Simulation summary

reaction Cu(vtms)* → Cu* + vtms* on Al/Cu-terminated η2-CuAl(001) (axes b < c < a), vtms: vinyltrimethylsilane, SiC5H12
functional: harmonic transition-state theory on RPBE//rev-vdW-DF2
remark: DFT didn't follow the whole path
log10 of the forward rate constant in s⁻¹ at 200 °C: 6.8
log10 of the forward rate constant in s⁻¹ at 300 °C: 7.7
log10 of the forward rate constant in s⁻¹ at 400 °C: 8.4
log10 of the site-normalized backward rate constant in s⁻¹ at unit coverages, 300 °C: 7.0

(2×1)-reconstructed Si(100) surface with each dimer atom capped by a single H, band of the bend of SiH bonded to three Si (4 modes per cell) at the reacting site after the step Si-H* + CoCp2 → Si-C5H5* + CoH(C5H5), 1.2 nm² cell
functional: rev-vdW-DF2
remark: not checked against measurements; the product may have lower forms
infrared band strength per cell for out-of-plane polarisation: 0.2 km/mol

a-InZnO (In:Zn = 5:1), O atom (bonded to 4 In; 2.97 Å from the defect) at an O vacancy holding one H (charge -1; as H on metal; the missing O was bonded to 3 In; nearest metals In at 1.7 Å, In at 1.9 Å, In at 2.3 Å, Zn at 3.0 Å and In at 3.8 Å)
functional: HSE06 on r²SCAN geometries
remark: such values missed their lab check; a learned potential made the glass; it may ionize in a larger cell; metals trap two of the electrons, and in HSE06 such forms are almost never as stable as charge +1
electric quadrupole coupling constant C_Q of the O-17 nucleus: 2.56 MHz

SiO2(101) (α-cristobalite, 4.9 single silanols/nm²), gain peak (mostly the O-H stretch of weakly hydrogen-bonded OH bonded to Si) in the infrared difference spectrum (after less before, reacting groups only, field normal to the surface, 20 cm-1 line width) of the step O-SiMe3* + MoO2Cl2 → O-MoO2Cl* + SiMe3Cl (earlier: SiMe3(NMe2) binds at O-H and loses NMe2 as HNMe2), 1.6 nm² cell
functional: r²SCAN+rVV10
remark: such values missed their lab check in r2SCAN+rVV10; the product may have lower forms
harmonic frequency: 3739 cm-1

MoOCl4* scission to MoOCl3* + Cl* on Si-terminated Mo3Si (110) precovered by 7.4 Cl nm⁻², 1.35 nm² cell
functional: harmonic transition-state theory on rev-vdW-DF2
remark: this method missed its lab check on clean surfaces' barriers; the layer rearranges into a higher form than its reference, and a lower one may exist; only an estimate, as no saddle converged; may be too fast, as any rise to the separated fragments isn't counted
log10 of the forward rate constant in s⁻¹ at 200 °C: -2.0
log10 of the forward rate constant in s⁻¹ at 300 °C: 0.2
log10 of the forward rate constant in s⁻¹ at 400 °C: 1.8

O vacancy in the interfacial region between Al2O3 and the In-terminated InP(001) substrate, 3.5 Å into the amorphous Al2O3 from interface 1, the upper cation-terminated (001) face of InP against Al2O3, at a site bonded to 3 Al
functional: HSE06
remark: one site in one model
total spin magnetization in charge state +2: 0.00 μ_B
nearest Al–Al spacing across the vacancy for q = +2: 3.34 Å

germanium dangling bond with two Ge neighbors and one O neighbor, near the interface between Ge(001) and Al2O3, 0.9 Å into the Ge from interface 1, the upper (001) face of Ge against Al2O3, total charge 0, reaction: Ge• + HF → Ge-F + H
functional: HISS
remark: one path at one site in one model; the released atom ends up bonded, not free; not checked against measurements
energy of the transition state with respect to the neutral dangling bond plus free HF: 0.72 eV

Y/V co-substituted Pca2₁ HfO2 (Y on 6.25% of cation sites, V on 6.25% of cation sites), stress-free, one quasi-random Hf28Y2V2O64 cell, single domain, axis 1 the long one and 3 along the polarization as counted from fluorite
functional: r²SCAN+rVV10
remark: not checked against measurements; functionals disagree widely
piezoelectric coefficient d33: 0.9 pm/V
effective thin-film piezoelectric constant d33,f, clamped in plane, along c: -3.36 pm/V

a single Mn adatom on Rh(110)
functional: RPBE
remark: the same calculation in r2SCAN+rVV10 missed its lab check on metal adatoms
Ead, free-atom reference (negative for exothermic adsorption): -3.599 eV

Ga(C6H19N4)(OH)(H2O)2³⁺ (aq), octahedral, singlet, ligand bound by 3 amine N, protonated at amine N; ligand, in any protonation state: triethylenetetramine
functional: ωB97M-V/SMD//B3LYP-D4 with no outer waters
lowest Wiberg bond order from gallium to the ligand's amine N: 0.40
WBI_max(Ga–N_amine), ligand: 0.43
Wiberg index W_Ga–OH: 0.61
lowest Ga–O(H2O) WBI: 0.33
Ga–H₂O Wiberg bond order (highest value): 0.34

wurtzite AlN (space group P63mc), Si on Al's site next to interstitial N, charge -1, spin 1/2, about C1 symmetry, nucleus: Al with 5 N at 1.92 to 2.08 Å, 2.94 Å from the atom with the most spin
functional: DD-PBE0 on HSE06 geometries
remark: this charge is never the stable one
²⁷Al nuclear quadrupole coupling constant (NQCC): -2.21 MHz
Voronoi atomic spin population ρ: 0.011 electrons

monoclinic HfO2, Ir at an interstitial site (Ir_i), charge +2, spin 1/2, about Ci symmetry, nucleus: Ir with 4 O at 2.01 to 2.03 Å and 2 Hf at 2.58 Å, part of the defect and with the most spin
functional: r²SCAN on HSE06 geometries
Voronoi atomic spin population ρ: 0.748 electrons

Al8SbAs7 (space group F-43m), substitutional Cr impurity at the Al site (CrAl), an ordered alloy, on the 16e site with 3 As + 1 Sb neighbours at a mean 2.49 Å, in the growth that favours it most, with chemical potentials relative to the elements of -0.11 eV for Cr and -0.35 eV for Al
functional: r²SCAN with HSE06 band edges
remark: not checked against measurements
formation energy in the +1 charge state with the Fermi level at the valence band maximum: 1.04 eV
formation energy in the 0 charge state with the Fermi level at the valence band maximum: 1.48 eV
formation energy in the -1 charge state with the Fermi level at the valence band maximum: 2.65 eV
formation energy in the -2 charge state with the Fermi level at the valence band maximum: 4.62 eV
defect formation energy with EF halfway between the VBM and CBM: 1.48 eV

the reaction COOH* → CO2* + H* on Ir(100)
functional: harmonic transition-state theory on optB88-vdW//rev-vdW-DF2
remark: the same calculation in rev-vdW-DF2 missed its lab check on barriers
log10 of the forward rate constant in s⁻¹ at 200 °C: 3.2
log10 of the forward rate constant in s⁻¹ at 300 °C: 4.9
log10 of the forward rate constant in s⁻¹ at 400 °C: 6.1
log10 of the site-normalized backward rate constant in s⁻¹ at unit coverages, 300 °C: 6.5

oxygen vacancy near the a-La2O3/a-HfO2 interface, 2.2 Å into the amorphous HfO2 from interface 2, at a site bonded to 4 Hf
functional: HSE06
remark: one site in one model; this method missed its lab check
isotropic Hf-177 hyperfine coupling constant of the atom with the largest spin density, charge state -1: 49.3 MHz

C2/m β-Ga2O3 with 4.17% Te-for-Ga substitution (1.6×10²¹ dopants per cm³), periodic array of neutral dopants, site beside 6 O, at the undoped r2SCAN lattice, site symmetry m, no spin-orbit coupling
functional: LAK on r²SCAN geometries
remark: not checked against measurements; another form is close in energy, and other methods may prefer it
calculated mean energy of the minority-spin Te s level in the gap (above the valence band edge): 1.42 eV
calculated bottom of the minority-spin Te s level in the gap (above the valence band edge): 1.24 eV
calculated top of the minority-spin Te s level in the gap (above the valence band edge): 1.51 eV
filling of the minority-spin Te s level in the gap: 100 %
share on Te of the minority-spin Te s level in the gap: 27 %

non-crystalline In–Ga–Zn oxide with [In]:[Ga]:[Zn] = 2:3:1, O atom (bonded to 2 Ga and 2 Zn; 2.81 Å from the defect) at an O vacancy with one H 5.5 Å away (charge +1; as H on metal; the missing O was bonded to 1 In and 2 Ga; the metals nearest to the vacant site are Ga at 1.8 Å, Ga at 2.1 Å, In at 2.3 Å, Ga at 2.8 Å and Ga at 3.3 Å)
functional: HSE06 on r²SCAN geometries
remark: such values missed their lab check; a learned potential made the glass
electric quadrupole coupling constant C_Q of the O-17 nucleus: 2.79 MHz

zinc blende SiGe (space group F-43m), Mn at an interstitial site (Mn_i), an ordered alloy, charge +1, spin 2, about C3v symmetry, nucleus: Si with 1 Mn at 2.40 Å and 4 Ge at 2.40 to 2.47 Å, 2.4 Å from the atom with the most spin
functional: HSE06
Voronoi atomic spin population ρ: 0.011 electrons
Ns↑ − Ns↓ in the atom's PAW sphere: -0.008 electrons
atomic p spin population ρp (PAW sphere): 0.004 electrons
atomic d spin population ρd (PAW sphere): -0.003 electrons

hydroxylated bixbyite In2O3(111), with 3.4 bridging OH per nm², Zr atom (in C9H17N2Zr; bonded to 2 N and 5 C, and to O of the surface) of the adsorbed product of the step O-H* + ZrCp(NMe2)3 → O-Zr(C5H5)(NMe2)2* + HNMe2, coverage 0.56 per nm²
functional: r²SCAN ΔSCF on r²SCAN+rVV10 geometries
remark: not checked against measurements; the product may have lower forms; less sure for a transition metal in a compound
Zr 3d5/2 core-level shift (CLS) vs. gas-phase CpZr(NMe2)3 Zr bonded to 3 N and 5 C: -0.02 eV
initial-state part of the Zr 3d5/2 shift (relative to Zr bonded to 3 N and 5 C in gaseous ZrCp(NMe2)3): 0.75 eV
final-state (screening) part of the Zr 3d5/2 shift (relative to Zr bonded to 3 N and 5 C in gaseous ZrCp(NMe2)3): -0.77 eV

Mo (space group Im-3m), ordered alloy with Sb on 1 of 16 Mo sites, neutral Mo15Sb cell of symmetry Pm-3m, in tension along [100], other stresses relaxed
functional: PBEsol
true stress in tension at 1% strain: 3.12 GPa
true stress in tension at 2.5% strain: 7.40 GPa
true stress in tension at 5% strain: 13.4 GPa
true stress in tension at 7.5% strain: 18.2 GPa
true stress in tension at 10% strain: 21.3 GPa
true stress in tension at 12.5% strain: 22.6 GPa

one Cl atom replacing one O atom in a-InGaZnO4 cooled at a rate of 270 K ps⁻¹, at an O site originally bonded to Zn at 1.89 Å, Zn at 1.95 Å, Zn at 2.10 Å, In at 2.17 Å
functional: HSE06 (relaxed in HSE06)
remark: a learned potential made the glass; not checked against measurements; one site in one model; includes a lasting rearrangement of the glass
Fermi level, counted upwards from the conduction band minimum, at which the ion takes two electrons and parts into a neutral O vacancy and a distant ion (charge +1): 0.80 eV

reaction Ni(CH2CHCH2)(Cp)* → Ni(Cp)* + CH2CHCH2* on Al/Ni-terminated NiAl(110) precovered with 22.4 Ni per nm², 0.94 nm² cell
functional: r²SCAN+rVV10//rev-vdW-DF2
remark: the same calculation in rev-vdW-DF2 missed its lab check on clean surfaces' barriers; the surface itself rearranges; may include the slab's own magnetism; the program warned about an electronic state; an adsorbate's ring lies on the surface, and has nearly left its metal; an adsorbed state may be short-lived; the layer rearranges into a higher form than its reference, and a lower one may exist; only an estimate, as no saddle converged
transition-state energy relative to the adsorbed reactant: 0.11 eV

V on Si's site near the interface of SiO2 on the polar faces of 4H-SiC, 1.3 Å into the 4H-SiC from interface 2, the C face, (000-1), of 4H-SiC against SiO2, at a site bonded to 4 C, Fermi level at the VBM of 4H-SiC, against bcc V and Si
functional: HISS
remark: one site in one model; includes a wider rearrangement of the stack; not converged with the cell's size; a hybrid's energy for a metal is a doubtful reference; not checked against measurements
defect formation energy in charge state -2: 7.91 eV
defect formation energy in charge state -3: 11.41 eV

ZrO2:Al,H (P21/c monoclinic) with 6.25% cation-site Al and 3.12% anion-site H, stress-free, one quasi-random Zr30Al2O62H2 cell
functional: LDA
remark: not checked against measurements
energy relative to the polar o-phase (Pca2_1): -28.0 meV per formula unit

amorphous Ga-Zn oxide (Ga:Zn = 5:1), O atom (bonded to 2 Ga and 1 Zn; 2.94 Å from the defect) at an O vacancy (charge 0; the missing O was bonded to 2 Ga and 1 Zn; nearest metals Ga at 1.6 Å, Ga at 1.7 Å, Zn at 2.6 Å, Ga at 3.0 Å and Ga at 3.3 Å)
functional: HSE06 on r²SCAN geometries
remark: such values missed their lab check; a learned potential made the glass
electric quadrupole coupling constant C_Q of the O-17 nucleus: 5.07 MHz

H-terminated Ge(111) (one H per surface Ge atom), etch step (*Ge)SiBr3 → *GeBr + SiBr2(g) (SiBr2 leaving), 1.25 nm² cell
functional: HSE06-D3(BJ)//r²SCAN+rVV10 with a ωB97M-V cluster correction
remark: not checked against measurements
E(adsorbed products) − E(reactants), before desorption: 1.49 eV

gas-phase dissociative electron attachment e⁻ + TePhCl → TePh + Cl⁻
functional: PBE0-D3(BJ)//ωB97X-D3(BJ)
remark: not checked against measurements
thermodynamic threshold energy at 0 K: -0.94 eV

SiO2-covered GaN(1-100), Ga atom (bonded to 3 N at 1.87 to 1.89 Å; 0.0 Å from the defect's centre; 1.0 Å into the GaN from the interface) at a Ga dangling bond (backed by three N) (charge +1; 1.0 Å into the GaN from the interface) in a stack
functional: HSE06 ΔSCF
remark: atoms' shifts narrowly missed their lab check; one small model of the interface
Ga 2p core-level shift (CLS) from the mean binding energy inside the GaN in the absence of the defect: 1.79 eV

aqueous oxidation of the Si-Ge bond in SiH(GeH3)2-GeH3, a cluster model of SiGe, by peracetic acid with HF, 3 further explicit waters, etchant at 1 mol/L, its parts already together, one-step oxidation
functional: ωB97M-V/SMD//B3LYP-D4
remark: this method missed its lab check; ωB97M-V's barriers for Ge and SiGe are far above those from measured etch rates
Δ‡G at 25 °C (greatest increase from the reactants or any preceding local minimum): 121.5 kJ mol⁻¹
log10 of the Eyring rate constant per bond (s⁻¹) at 25 °C and 1 M preassociated etchant: -8.5

Ruddlesden-Popper Sr4Ti3O10 with 2 Ba for Sr in 2 formula units, lowest arrangement found, stress-free, space group Cm, the ideal Ruddlesden-Popper cell's axes a ≤ b
functional: r²SCAN+rVV10
remark: this method missed its lab check; functionals disagree on whether it's polar; the cell is polar, so this may be a frozen ferroelectric's response
soft-mode frequency ωs in the a direction: 42 cm-1
frequency of the soft mode polarized along b: 42 cm-1
soft TO mode frequency for E ∥ c: 244 cm-1
ratio of the soft-mode dielectric strength to the ionic permittivity along a: 0.49
fractional soft-mode contribution to ε_ion along b: 0.49
soft-mode share of the c-axis lattice permittivity: 0.48

GaAl7N8 (space group Cm), substitutional C impurity at the N site (CN), an ordered alloy, on the 2a site with 3 Al + 1 Ga neighbours at a mean 1.91 Å
functional: HSE06
remark: a charge may not be stable; the host's gap may be too narrow; not checked against measurements
transition level ε(+3/+1) measured from the VBM: 0.22 eV
transition level ε(+3/+1) measured down from the CBM: 5.01 eV

NH-terminated TiN(111), with NH occupying all the next-layer N sites, band of the Mo-N stretch of N bonded to Mo and three Ti (mixed with the symmetric Ti-N stretch of N bonded to Mo and three Ti; one mode per cell) at the reacting site after the step N-H* + MoO2Cl2 → N-MoO2Cl* + HCl, 0.9 nm² cell
functional: r²SCAN+rVV10
remark: such values missed their lab check in r2SCAN+rVV10; an idealized termination; the product may have lower forms
harmonic frequency: 799 cm-1
harmonic wavenumber ν̃ of the deuterated analogue (D instead of H): 787 cm-1